Relaxed structures from a DFT study of an O vacancy near the interface of amorphous HfO2 on amorphous SiO2 (model 2)

They can include metastable forms and reference structures, such as a clean host or a free molecule. Learned potentials proposed many of the starting structures, and made any amorphous part.

A reaction's end (H2Hf40O149Si35), relaxed in r2SCAN:
226
Lattice="11 0 0 0 11 0 0 0 24.807" pbc="T T T"
Hf 7.721 1.786 0.311
O 4.973 9.382 0.435
O 7.26 8.032 0.483
O 2.439 9.898 0.454
Hf 1.409 0.734 0.668
O 0.726 7.701 0.708
O 8.718 3.348 1.044
Hf 6.633 4.514 1.09
O 5.314 6.169 1.133
Hf 8.616 9.285 1.286
O 4.518 3.852 1.412
Hf 10.528 4.215 1.469
Hf 4.518 1.875 1.61
O 0.29 2.22 1.621
Hf 3.352 5.557 1.609
O 8.22 0.238 1.718
Hf 5.409 8.031 1.829
O 3.376 7.758 1.947
O 6.513 2.321 1.983
O 1.547 4.504 2.139
Hf 1.558 8.709 2.16
O 0.654 10.664 2.227
O 9.879 8.535 2.512
O 2.748 1.257 2.575
O 7.373 5.296 2.666
O 6.835 9.224 2.834
O 5.119 0.33 2.884
O 10.237 5.492 2.992
Hf 7.068 0.361 3.369
Hf 0.667 1.397 3.523
O 1.151 7.248 3.57
O 3.258 5.661 3.653
O 5.41 7.21 3.905
Hf 1.258 5.169 4.013
Hf 10.112 7.309 4.031
O 2.298 9.639 4.147
Hf 3.619 0.198 4.292
O 0.018 3.205 4.359
Hf 7.184 5.534 4.56
O 7.552 1.785 4.688
O 10.199 0.767 4.757
O 8.246 7.304 4.825
O 7.895 10.144 4.912
O 1.983 1.321 5.034
O 5.507 4.431 5.001
Hf 6.465 8.607 5.005
O 4.461 1.893 5.064
O 4.989 10.012 5.226
O 10.729 8.891 5.262
O 8.124 4.077 5.404
Hf 4.248 6.01 5.401
O 10.981 5.98 5.49
Hf 9.448 2.596 5.65
O 2.43 4.535 5.636
Hf 6.182 2.679 5.961
Hf 1.667 8.968 5.955
O 6.255 6.673 6.133
Hf 9.485 10.366 6.123
Hf 2.908 2.73 6.216
O 3.06 7.499 6.192
O 2.832 10.411 6.842
O 6.058 0.911 7.045
O 6.348 8.934 7.033
O 8.929 1.087 7.093
O 10.027 3.8 7.212
O 4.538 3.14 7.258
Hf 0.082 5.561 7.392
O 8.926 8.949 7.532
O 0.338 10.123 7.462
Hf 4.88 10.264 7.52
O 4.387 5.694 7.624
O 7.163 3.264 7.748
Hf 7.482 7.363 7.743
O 1.008 7.542 7.73
O 1.841 2.167 7.776
O 9.404 6.478 8.04
O 1.848 5.027 8.237
Hf 2.987 6.863 8.326
Hf 1.731 0.192 8.648
Hf 7.316 1.242 8.715
Hf 10.497 8.571 8.74
Hf 5.338 4.16 8.805
O 7.02 5.546 8.785
O 3.957 8.638 8.768
Hf 8.732 4.284 8.924
O 3.65 0.537 9.047
O 6.093 10.592 9.123
Hf 1.516 3.403 9.486
O 10.726 4.595 9.487
O 7.164 8.076 9.512
O 5.898 2.365 9.713
O 8.849 2.421 9.652
O 0.549 1.538 9.764
O 3.525 3.478 9.957
O 1.703 9.568 10.018
O 10.244 10.008 10.177
O 8.055 0.142 10.384
O 2.926 6.757 10.381
O 10.748 7.415 10.404
O 5.182 5.349 10.47
Hf 9.861 0.98 10.837
Hf 4.446 1.367 10.788
O 8.658 5.374 10.765
Hf 3.507 8.716 10.821
Hf 6.574 9.606 10.806
Hf 6.837 6.466 10.922
O 1.493 4.491 11.248
O 4.61 10.353 11.227
O 5.337 7.972 11.268
Hf 10.631 5.415 11.399
Hf 3.476 5.015 11.592
Hf 0.257 8.977 11.718
O 2.706 1.647 11.758
O 7.934 8.066 11.816
O 9.995 3.395 11.965
O 5.981 1.264 12.136
O 0.392 0.376 12.218
O 2.152 8.992 12.62
O 8.674 1.35 12.709
O 4.764 3.917 12.722
O 0.347 7.029 12.731
O 6.534 5.883 12.795
Si 1.661 1.169 12.89
O 7.259 10.131 12.889
O 9.82 9.354 13.046
Si 7.143 0.769 13.062
Si 8.968 2.954 13.116
O 7.483 3.526 13.122
O 2.774 5.994 13.226
Si 8.315 8.843 13.159
Si 6.141 4.45 13.385
O 1.197 2.419 13.808
O 0.367 4.903 13.771
Si 1.316 6.255 13.821
O 2.425 0.198 13.95
Si 2.305 9.618 14.146
O 9.732 3.051 14.549
O 7.949 8.092 14.524
O 6.942 1.07 14.618
Si 0.302 3.489 14.583
O 3.631 8.956 14.745
O 6.014 4.477 15.004
O 1.04 9.331 15.141
O 1.323 6.83 15.344
O 8.288 5.706 15.699
O 5.896 9.884 15.659
Si 6.103 0.461 15.844
H 3.699 4.942 15.799
Si 8.471 7.329 15.852
O 4.643 1.171 16
O 9.995 7.774 16.045
Si 4.602 8.98 16.017
O 0.855 3.816 16.055
Si 0.572 8.077 16.083
Si 7.063 4.734 16.197
H 3.321 5.388 16.256
O 5.101 7.489 16.319
O 7.514 3.323 16.827
O 7.576 7.749 17.143
O 6.929 0.805 17.193
O 2.876 2.63 17.202
O 3.844 9.555 17.317
Si 4.31 1.921 17.434
O 6.293 5.466 17.422
Si 1.488 3.396 17.475
Si 6.134 7.061 17.49
O 0.916 8.32 17.652
Si 6.648 2.32 17.777
O 0.283 2.578 18.226
O 1.877 4.605 18.505
O 4.037 0.834 18.621
Si 3.625 10.287 18.743
O 5.548 7.474 18.9
Si 0.838 9.114 19.085
O 2.087 10.122 19.15
O 10.543 10.081 19.239
O 7.271 2.347 19.254
O 9.598 4.326 19.483
Si 10.599 3.033 19.631
O 4.521 9.64 19.912
Si 2.036 4.441 20.125
O 8.135 10.914 20.106
Si 8.106 1.506 20.343
O 9.691 1.886 20.288
Si 5.201 8.235 20.264
O 0.847 8.123 20.37
Si 9.456 10.026 20.439
O 3.492 3.867 20.54
O 7.845 6.221 20.467
O 9.047 8.48 20.485
O 0.85 3.423 20.602
Si 9.067 5.189 20.759
O 1.861 5.845 20.856
O 6.549 8.509 21.085
O 10.295 6.091 21.233
O 4.266 7.279 21.157
Si 7.906 7.661 21.234
Si 0.702 6.846 21.358
O 5.954 4.109 21.588
O 7.393 1.897 21.737
Si 4.378 3.943 21.896
O 8.562 4.209 21.948
O 10.021 10.428 21.898
Si 7.211 3.402 22.331
O 4.224 2.462 22.599
Si 4.307 6.869 22.725
O 3.946 5.26 22.759
O 8.242 7.51 22.815
O 0.872 7.145 22.929
O 3.894 10.734 23.2
O 5.792 6.984 23.318
O 3.474 8.069 23.478
Si 9.98 10.844 23.457
Si 4.244 1.252 23.657
O 0.411 0.48 23.848
O 8.855 0.956 23.785
O 6.899 3.253 23.915
Si 7.25 7.008 23.994
Si 3.695 9.473 24.276
Si 0.938 6.515 24.439
O 9.617 9.618 24.466
O 7.655 5.605 24.597
O 5.535 1.206 24.677
O 10.852 5.321 24.708
O 2.394 5.875 24.744
O 3.126 1.672 24.803

A reaction's end (H2Hf40O149Si35), relaxed in r2SCAN:
226
Lattice="11 0 0 0 11 0 0 0 24.807" pbc="T T T"
O 3.117 1.715 0.017
Hf 7.736 1.743 0.29
O 4.96 9.423 0.447
O 7.242 8.041 0.47
O 2.424 9.926 0.461
O 0.813 7.655 0.61
Hf 1.411 0.757 0.705
O 8.749 3.314 0.985
Hf 6.652 4.499 1.075
O 5.342 6.17 1.161
Hf 8.613 9.252 1.328
O 4.571 3.838 1.466
Hf 10.552 4.206 1.455
Hf 4.53 1.857 1.624
O 8.255 0.221 1.717
O 0.287 2.227 1.668
Hf 3.396 5.542 1.661
Hf 5.394 8.047 1.825
O 6.551 2.251 1.982
O 3.37 7.755 1.951
Hf 1.515 8.682 2.125
O 1.566 4.49 2.16
O 0.649 10.663 2.243
O 9.956 8.493 2.475
O 2.752 1.254 2.585
O 7.408 5.228 2.665
O 6.836 9.227 2.828
O 5.118 0.319 2.906
O 10.248 5.475 2.98
Hf 7.075 0.386 3.353
Hf 0.648 1.385 3.553
O 1.151 7.235 3.562
O 3.254 5.665 3.693
O 5.412 7.207 3.907
Hf 1.254 5.158 4.024
Hf 10.114 7.294 4.036
O 2.279 9.635 4.149
Hf 3.604 0.19 4.302
O 0.01 3.198 4.397
Hf 7.171 5.529 4.548
O 7.533 1.796 4.697
O 10.171 0.764 4.769
O 8.226 7.307 4.757
O 7.877 10.151 4.912
O 1.969 1.31 5.05
O 5.492 4.434 5.005
Hf 6.457 8.61 5.008
O 4.441 1.894 5.074
O 4.959 9.991 5.241
O 10.705 8.884 5.26
O 8.109 4.089 5.421
Hf 4.246 6.017 5.429
O 10.963 5.977 5.493
Hf 9.425 2.6 5.665
O 2.41 4.535 5.66
Hf 1.648 8.968 5.947
Hf 6.156 2.683 5.971
O 6.264 6.675 6.139
Hf 9.46 10.366 6.134
Hf 2.887 2.73 6.228
O 3.038 7.5 6.201
O 2.803 10.414 6.846
O 6.023 0.913 7.05
O 6.33 8.933 7.041
O 8.898 1.084 7.101
O 9.996 3.801 7.23
O 4.514 3.154 7.269
Hf 0.058 5.557 7.401
O 8.903 8.942 7.538
O 0.305 10.124 7.459
Hf 4.851 10.255 7.519
O 4.373 5.708 7.641
O 0.98 7.538 7.736
O 1.811 2.18 7.787
O 7.128 3.271 7.763
Hf 7.454 7.367 7.773
O 9.376 6.476 8.047
O 1.823 5.03 8.255
Hf 2.956 6.865 8.336
Hf 1.695 0.201 8.64
Hf 7.27 1.244 8.723
Hf 10.478 8.575 8.746
Hf 5.311 4.166 8.826
O 6.991 5.551 8.81
O 3.921 8.646 8.767
Hf 8.7 4.293 8.937
O 3.604 0.551 9.061
O 6.052 10.586 9.123
Hf 1.483 3.408 9.51
O 10.697 4.612 9.49
O 7.14 8.085 9.541
O 5.847 2.359 9.721
O 8.803 2.426 9.654
O 0.508 1.54 9.754
O 3.495 3.491 9.975
O 1.659 9.573 10.01
O 10.206 10.007 10.18
O 8.014 0.139 10.378
O 2.9 6.768 10.39
O 10.729 7.423 10.418
O 5.162 5.346 10.506
Hf 9.823 0.979 10.825
Hf 4.375 1.395 10.8
O 8.632 5.405 10.785
Hf 3.467 8.734 10.818
Hf 6.527 9.627 10.82
Hf 6.801 6.487 10.959
O 4.556 10.374 11.23
O 1.461 4.518 11.259
O 5.294 7.99 11.27
Hf 10.605 5.449 11.394
Hf 3.438 5.04 11.62
Hf 0.223 8.997 11.733
O 2.625 1.724 11.775
O 9.989 3.387 11.904
O 7.882 8.102 11.856
O 5.899 1.284 12.146
O 0.348 0.382 12.209
O 2.129 9.01 12.612
O 8.607 1.371 12.666
O 4.703 3.965 12.788
O 6.47 5.943 12.846
O 0.3 7.046 12.763
Si 1.586 1.207 12.903
O 7.405 3.568 12.865
O 7.204 10.179 12.912
Si 8.88 2.99 12.99
O 9.784 9.398 13.047
Si 7.077 0.816 13.065
Si 8.275 8.904 13.181
O 2.72 6.01 13.252
Si 6.124 4.471 13.372
O 0.32 4.904 13.805
O 2.396 0.236 13.924
O 1.043 2.4 13.859
Si 1.262 6.259 13.851
Si 2.334 9.654 14.124
O 9.54 3.129 14.459
O 6.888 1.192 14.609
Si 0.12 3.487 14.588
O 7.924 8.208 14.575
O 3.713 9.046 14.663
O 6.198 4.365 14.99
O 1.114 9.338 15.16
O 1.281 6.82 15.38
O 8.369 5.823 15.66
O 5.886 10.056 15.748
Si 6.01 0.658 15.849
O 4.522 1.303 15.875
Si 8.496 7.439 15.878
Si 4.63 9.066 15.981
O 0.464 3.733 16.139
O 10.007 7.923 16.075
Si 0.602 8.113 16.111
Si 7.218 4.775 16.166
O 5.152 7.576 16.258
O 2.136 1.922 16.889
O 7.849 3.462 16.859
O 6.777 1.062 17.196
Si 3.731 1.888 17.173
O 7.589 7.8 17.18
O 3.771 9.578 17.247
O 6.337 5.5 17.32
Si 1.115 3.046 17.441
Si 6.141 7.085 17.445
H 4.191 3.238 17.455
O 0.967 8.335 17.678
Si 7.128 2.469 17.92
O 10.987 2.372 18.39
O 1.918 4.139 18.361
O 3.973 0.904 18.456
H 5.946 3.096 18.5
Si 3.659 10.335 18.675
O 5.487 7.417 18.855
O 8.119 2.092 19.104
Si 0.916 9.099 19.125
O 2.174 10.094 19.221
O 10.625 10.066 19.329
O 9.695 4.219 19.712
O 4.692 9.739 19.758
Si 10.626 2.886 19.887
Si 2.107 4.268 19.977
Si 5.223 8.28 20.183
O 0.911 8.088 20.391
O 8.268 10.829 20.406
Si 8.332 1.422 20.538
O 3.594 3.859 20.457
O 1.813 5.752 20.493
O 7.902 6.146 20.502
O 9.118 8.383 20.47
O 1.016 3.26 20.639
Si 9.59 9.905 20.564
O 9.884 1.821 20.844
Si 9.127 5.154 20.899
O 6.593 8.462 20.987
O 4.212 7.46 21.131
Si 7.934 7.614 21.209
O 10.339 6.084 21.348
Si 0.803 6.738 21.277
O 7.284 1.987 21.619
O 5.959 4.22 21.656
Si 4.373 4.008 21.869
O 10.212 10.194 22.022
O 8.574 4.221 22.101
Si 7.187 3.438 22.358
O 4.208 2.546 22.622
O 3.861 5.362 22.624
Si 4.273 6.957 22.676
O 1.145 6.934 22.837
O 8.216 7.527 22.806
O 3.867 10.791 23.204
O 5.758 7.007 23.288
O 3.464 8.123 23.494
Si 9.99 10.788 23.505
O 8.751 0.824 23.688
Si 4.223 1.311 23.661
O 0.341 0.563 23.926
O 6.879 3.219 23.933
Si 7.214 7.025 23.975
Si 3.686 9.526 24.283
Si 1.06 6.427 24.391
O 7.618 5.612 24.566
O 9.663 9.594 24.556
O 5.518 1.219 24.673
O 10.938 5.268 24.673
O 2.496 5.79 24.77

A reaction's end (H2Hf40O149Si35), relaxed in HSE06:
226
Lattice="11 0 0 0 11 0 0 0 24.807" pbc="T T T"
Hf 7.732 1.793 0.297
O 4.968 9.383 0.436
O 2.442 9.899 0.444
O 7.255 8.039 0.475
Hf 1.419 0.735 0.666
O 0.738 7.7 0.703
O 8.741 3.341 1.029
Hf 6.632 4.511 1.092
O 5.317 6.166 1.148
Hf 8.621 9.288 1.258
O 4.512 3.856 1.409
Hf 10.541 4.215 1.465
Hf 4.53 1.881 1.594
O 0.306 2.218 1.627
Hf 3.353 5.558 1.614
O 8.205 0.232 1.708
Hf 5.411 8.029 1.827
O 6.518 2.355 1.939
O 3.382 7.761 1.95
O 1.552 4.507 2.142
Hf 1.569 8.709 2.153
O 0.668 10.664 2.224
O 9.859 8.533 2.501
O 2.762 1.25 2.567
O 7.377 5.273 2.673
O 6.823 9.222 2.838
O 5.14 0.366 2.891
O 10.25 5.489 2.993
Hf 7.083 0.339 3.378
Hf 0.671 1.393 3.523
O 1.144 7.256 3.56
O 3.251 5.669 3.657
O 5.418 7.198 3.909
Hf 1.255 5.172 4.012
Hf 10.112 7.314 4.02
O 2.307 9.642 4.151
Hf 3.63 0.204 4.284
O 0.017 3.195 4.357
Hf 7.177 5.526 4.56
O 7.546 1.773 4.685
O 10.199 0.767 4.756
O 8.244 7.29 4.81
O 7.902 10.128 4.91
O 1.993 1.321 5.027
O 5.5 4.429 5.004
Hf 6.467 8.597 5.006
O 4.459 1.888 5.081
O 4.995 10.011 5.22
O 10.733 8.893 5.257
O 8.094 4.054 5.415
Hf 4.244 6.002 5.405
O 10.985 5.988 5.485
Hf 9.441 2.591 5.645
O 2.431 4.525 5.627
Hf 6.181 2.676 5.967
Hf 1.67 8.967 5.952
O 6.26 6.671 6.133
Hf 9.489 10.364 6.123
Hf 2.91 2.726 6.219
O 3.05 7.489 6.197
O 2.832 10.4 6.856
O 6.344 8.927 7.033
O 6.059 0.911 7.055
O 8.93 1.086 7.081
O 10.017 3.805 7.203
O 4.541 3.144 7.256
Hf 0.073 5.559 7.385
O 8.93 8.94 7.526
O 0.336 10.118 7.462
Hf 4.883 10.262 7.527
O 4.38 5.693 7.626
O 0.999 7.537 7.733
O 1.844 2.159 7.779
O 7.152 3.26 7.765
Hf 7.478 7.362 7.751
O 9.393 6.465 8.034
O 1.838 5.026 8.228
Hf 2.979 6.859 8.326
Hf 1.73 0.187 8.651
Hf 7.307 1.247 8.725
Hf 10.496 8.571 8.74
Hf 5.331 4.156 8.812
O 7.012 5.545 8.789
O 3.952 8.631 8.769
Hf 8.727 4.285 8.922
O 3.642 0.526 9.06
O 6.092 10.591 9.129
Hf 1.51 3.406 9.482
O 10.721 4.593 9.479
O 7.182 8.075 9.521
O 8.849 2.417 9.649
O 5.884 2.36 9.718
O 0.553 1.539 9.766
O 3.515 3.482 9.963
O 1.705 9.559 10.023
O 10.256 10.013 10.172
O 8.059 0.14 10.38
O 2.93 6.757 10.38
O 10.743 7.422 10.403
O 5.181 5.341 10.478
Hf 9.861 0.976 10.833
Hf 4.445 1.352 10.797
O 8.658 5.381 10.75
Hf 3.511 8.714 10.815
Hf 6.58 9.604 10.812
Hf 6.833 6.465 10.925
O 1.485 4.495 11.238
O 4.618 10.343 11.234
O 5.341 7.971 11.255
Hf 10.626 5.417 11.391
Hf 3.472 5.013 11.593
Hf 0.261 8.974 11.715
O 2.713 1.631 11.775
O 7.919 8.065 11.831
O 9.974 3.426 11.978
O 5.99 1.254 12.129
O 0.389 0.376 12.214
O 2.147 8.991 12.629
O 8.677 1.361 12.708
O 4.76 3.928 12.734
O 0.345 7.018 12.724
O 6.544 5.872 12.793
Si 1.655 1.162 12.895
O 7.274 10.137 12.888
O 9.822 9.345 13.036
Si 7.15 0.774 13.059
Si 8.96 2.962 13.127
O 7.47 3.515 13.15
O 2.765 5.993 13.223
Si 8.319 8.845 13.165
Si 6.136 4.454 13.395
O 1.186 2.414 13.8
O 0.371 4.898 13.779
Si 1.311 6.251 13.819
O 2.402 0.194 13.964
Si 2.292 9.615 14.155
O 7.964 8.103 14.534
O 6.936 1.064 14.612
O 9.733 3.051 14.554
Si 0.302 3.484 14.584
O 3.618 8.963 14.758
O 6.005 4.499 15.012
O 1.028 9.325 15.148
O 1.31 6.831 15.337
O 8.277 5.717 15.713
O 5.884 9.89 15.661
Si 6.101 0.464 15.842
H 3.7 4.98 15.844
Si 8.468 7.335 15.865
O 4.646 1.175 16.006
Si 4.593 8.99 16.025
O 0.865 3.799 16.053
O 9.991 7.768 16.07
Si 0.566 8.072 16.089
Si 7.051 4.748 16.205
H 3.306 5.421 16.292
O 5.093 7.502 16.327
O 7.495 3.336 16.833
O 7.566 7.759 17.147
O 6.935 0.812 17.18
O 2.889 2.636 17.209
O 3.844 9.564 17.326
Si 4.313 1.916 17.44
O 6.282 5.48 17.427
Si 1.495 3.391 17.473
Si 6.126 7.072 17.493
O 0.922 8.314 17.653
Si 6.643 2.318 17.774
O 0.289 2.579 18.223
O 1.877 4.6 18.503
O 4.029 0.835 18.626
Si 3.624 10.288 18.752
O 5.544 7.482 18.903
Si 0.841 9.104 19.085
O 7.269 2.337 19.246
O 2.09 10.109 19.159
O 10.548 10.069 19.236
O 9.611 4.335 19.481
Si 10.605 3.037 19.623
O 4.526 9.647 19.916
Si 2.036 4.436 20.12
O 8.149 10.917 20.106
Si 8.112 1.507 20.333
O 9.692 1.893 20.272
Si 5.204 8.241 20.266
O 0.847 8.114 20.368
Si 9.469 10.031 20.441
O 3.489 3.863 20.538
O 7.859 6.231 20.46
O 9.053 8.491 20.506
O 0.854 3.417 20.596
Si 9.073 5.194 20.753
O 1.858 5.839 20.845
O 6.553 8.508 21.083
O 10.297 6.092 21.24
O 4.269 7.288 21.157
Si 7.91 7.664 21.235
Si 0.706 6.84 21.357
O 5.949 4.1 21.583
O 7.402 1.901 21.725
Si 4.375 3.941 21.89
O 8.556 4.213 21.931
O 10.047 10.445 21.889
Si 7.213 3.402 22.318
O 4.216 2.463 22.595
O 3.947 5.263 22.745
Si 4.309 6.87 22.721
O 8.23 7.504 22.816
O 0.885 7.133 22.926
O 3.898 10.735 23.197
O 5.787 6.976 23.324
Si 9.992 10.851 23.447
O 3.482 8.073 23.472
Si 4.245 1.252 23.648
O 8.855 0.945 23.773
O 0.413 0.494 23.852
O 6.914 3.257 23.903
Si 7.244 7.005 23.995
Si 3.699 9.475 24.27
Si 0.952 6.513 24.438
O 9.632 9.621 24.45
O 7.655 5.611 24.607
O 5.537 1.212 24.661
O 10.87 5.32 24.709
O 2.406 5.877 24.745
O 3.133 1.669 24.797

A reaction's end (H2Hf40O149Si35), relaxed in HSE06:
226
Lattice="11 0 0 0 11 0 0 0 24.807" pbc="T T T"
O 3.124 1.702 0.011
Hf 7.746 1.747 0.282
O 4.955 9.417 0.447
O 2.426 9.917 0.447
O 7.234 8.042 0.468
O 0.818 7.649 0.609
Hf 1.418 0.749 0.697
O 8.76 3.309 0.984
Hf 6.655 4.494 1.082
O 5.346 6.162 1.177
Hf 8.614 9.253 1.306
O 4.572 3.833 1.464
Hf 10.563 4.201 1.453
Hf 4.537 1.854 1.612
O 8.247 0.215 1.708
O 0.299 2.22 1.665
Hf 3.398 5.535 1.661
Hf 5.396 8.043 1.824
O 6.555 2.256 1.96
O 3.375 7.75 1.95
Hf 1.528 8.677 2.116
O 1.571 4.489 2.159
O 0.663 10.658 2.236
O 9.939 8.492 2.466
O 2.762 1.245 2.578
O 7.409 5.206 2.678
O 6.828 9.227 2.826
O 5.128 0.337 2.91
O 10.262 5.473 2.978
Hf 7.082 0.377 3.352
Hf 0.655 1.38 3.548
O 1.147 7.241 3.552
O 3.25 5.668 3.691
O 5.418 7.202 3.91
Hf 1.252 5.16 4.019
Hf 10.117 7.298 4.025
O 2.288 9.639 4.152
Hf 3.613 0.193 4.301
O 0.006 3.187 4.383
Hf 7.17 5.523 4.554
O 7.531 1.786 4.693
O 8.228 7.295 4.749
O 10.18 0.761 4.771
O 7.887 10.141 4.902
O 1.98 1.316 5.041
O 5.489 4.436 5.01
Hf 6.465 8.605 5.006
O 4.443 1.891 5.083
O 4.967 9.99 5.241
O 10.712 8.886 5.256
O 8.084 4.066 5.434
Hf 4.244 6.014 5.428
O 10.966 5.981 5.483
O 2.41 4.527 5.648
Hf 9.424 2.592 5.658
Hf 1.653 8.97 5.945
Hf 6.16 2.683 5.975
O 6.268 6.678 6.138
Hf 9.463 10.361 6.13
Hf 2.894 2.729 6.226
O 3.03 7.493 6.204
O 2.81 10.411 6.85
O 6.344 8.934 7.037
O 6.028 0.916 7.058
O 8.9 1.08 7.089
O 10 3.796 7.217
O 4.52 3.159 7.263
Hf 0.052 5.553 7.389
O 8.927 8.925 7.536
O 0.313 10.126 7.455
Hf 4.863 10.254 7.52
O 4.365 5.707 7.638
O 0.972 7.533 7.736
O 1.821 2.176 7.787
O 7.121 3.271 7.777
Hf 7.459 7.366 7.777
O 9.355 6.435 8.029
O 1.816 5.03 8.245
Hf 2.95 6.862 8.33
Hf 1.701 0.205 8.636
Hf 7.268 1.253 8.73
Hf 5.305 4.165 8.83
O 6.979 5.554 8.813
O 3.921 8.641 8.759
Hf 10.497 8.592 8.754
Hf 8.697 4.302 8.928
O 3.601 0.537 9.073
O 6.059 10.587 9.125
Hf 1.48 3.414 9.503
O 10.695 4.612 9.481
O 7.164 8.085 9.546
O 8.811 2.426 9.645
O 5.838 2.358 9.722
O 0.519 1.544 9.757
O 3.488 3.494 9.98
O 1.652 9.554 9.998
O 10.216 10.021 10.184
O 8.02 0.147 10.376
O 2.905 6.772 10.385
O 10.721 7.434 10.417
O 5.16 5.34 10.51
Hf 9.825 0.987 10.823
Hf 4.379 1.384 10.805
O 8.631 5.41 10.77
Hf 3.473 8.738 10.802
Hf 6.539 9.627 10.821
Hf 6.798 6.489 10.957
O 1.456 4.523 11.247
O 5.299 7.992 11.247
O 4.569 10.367 11.234
Hf 10.6 5.451 11.383
Hf 3.436 5.04 11.618
Hf 0.227 8.998 11.734
O 2.641 1.704 11.791
O 9.97 3.411 11.915
O 7.867 8.104 11.87
O 5.911 1.281 12.137
O 0.352 0.385 12.209
O 2.13 9.015 12.614
O 8.609 1.382 12.667
O 4.702 3.979 12.798
O 6.477 5.939 12.839
O 0.301 7.036 12.755
Si 1.59 1.198 12.908
O 7.401 3.564 12.912
O 7.217 10.187 12.908
Si 8.879 2.997 13.007
O 9.785 9.389 13.039
Si 7.082 0.822 13.062
O 2.714 6.009 13.249
Si 8.276 8.909 13.185
Si 6.117 4.482 13.385
O 0.325 4.899 13.807
Si 1.259 6.254 13.847
O 2.385 0.229 13.94
O 1.052 2.399 13.85
Si 2.323 9.647 14.132
O 9.558 3.118 14.466
O 6.875 1.186 14.602
Si 0.135 3.482 14.585
O 7.935 8.224 14.584
O 3.694 9.041 14.688
O 6.176 4.405 15.004
O 1.099 9.329 15.158
O 1.27 6.819 15.372
O 8.355 5.839 15.669
O 5.864 10.064 15.747
Si 6.025 0.659 15.86
O 4.56 1.344 15.935
Si 8.493 7.45 15.887
Si 4.617 9.072 15.998
O 0.492 3.725 16.13
O 10.004 7.918 16.095
Si 0.597 8.106 16.113
Si 7.205 4.794 16.174
O 5.144 7.587 16.278
O 7.841 3.474 16.843
O 2.142 1.911 16.921
O 6.854 1.034 17.179
Si 3.734 1.898 17.221
O 7.584 7.815 17.183
O 6.339 5.515 17.338
O 3.775 9.589 17.268
Si 1.118 3.045 17.444
H 4.147 3.259 17.517
Si 6.141 7.099 17.456
O 0.974 8.329 17.675
Si 7.126 2.464 17.888
O 10.972 2.389 18.378
H 5.898 3.058 18.399
O 1.908 4.143 18.365
O 3.975 0.901 18.491
Si 3.654 10.335 18.698
O 5.5 7.434 18.867
O 8.07 2.157 19.126
Si 0.913 9.087 19.123
O 2.169 10.082 19.231
O 10.623 10.051 19.316
O 9.701 4.241 19.709
O 4.679 9.735 19.784
Si 10.617 2.901 19.875
Si 2.096 4.265 19.98
Si 5.225 8.282 20.198
O 0.902 8.076 20.386
O 8.271 10.847 20.357
Si 8.32 1.435 20.526
O 3.58 3.852 20.46
O 1.8 5.743 20.502
O 7.9 6.16 20.507
O 9.107 8.399 20.484
Si 9.583 9.919 20.548
O 1.007 3.253 20.63
O 9.871 1.832 20.82
Si 9.121 5.163 20.897
O 6.589 8.47 21.007
O 4.223 7.442 21.133
Si 7.931 7.623 21.22
Si 0.795 6.734 21.282
O 10.329 6.091 21.359
O 7.289 1.969 21.636
O 5.95 4.191 21.644
Si 4.366 3.994 21.865
O 10.2 10.225 22.002
O 8.561 4.217 22.082
Si 7.183 3.428 22.353
O 4.199 2.533 22.616
O 3.869 5.348 22.623
Si 4.278 6.942 22.677
O 1.144 6.93 22.838
O 8.207 7.523 22.815
O 3.873 10.782 23.2
O 5.757 6.983 23.297
O 3.477 8.117 23.485
Si 9.993 10.793 23.495
O 8.761 0.826 23.69
Si 4.225 1.301 23.653
O 0.346 0.555 23.921
O 6.888 3.224 23.93
Si 7.211 7.017 23.982
Si 3.69 9.518 24.276
Si 1.067 6.423 24.392
O 9.664 9.593 24.536
O 7.625 5.616 24.585
O 5.52 1.22 24.66
O 10.952 5.262 24.675
O 2.503 5.792 24.77
